DFT results

| Formula | Symmetry | Functional | Band gap with spin-orbit coupling in HSE06 [eV] | Spin splitting at the valence edge in HSE06 [meV] | Linear coefficient of the valence edge's spin splitting in HSE06 [eV Å] | Share of Rashba's pattern in the valence edge's spins in HSE06 [%] | Spin splitting at the conduction edge in HSE06 [meV] | Linear coefficient of the conduction edge's spin splitting in HSE06 [eV Å] |
|---|---|---|---|---|---|---|---|---|
| Ga24NbB7N32 | P1 | HSE06 with spin-orbit coupling | 1.65 | 3 | 0.02 | 0.00 | 0.000 | 0.04 |
| CuAu7(SeO3)8 | P-1 | HSE06 with spin-orbit coupling | 0.76 | 0.000 | 0.00 | 0.00 | 0.000 | 0.00 |